{"compound": "amorphous InGaZnO4 with a low mass density of 4.75 g cm⁻³", "system": "O atom (bonded to 2 Ga and 1 Zn at 1.82 to 1.94 Å) (the lower in coupling of 2 such), no defects, quench #6", "method": "LAK on r2SCAN geometries", "remark": "such values missed their lab check; a learned potential made the glass", "¹⁷O quadrupole coupling constant (C_Q) [MHz]": 4.83}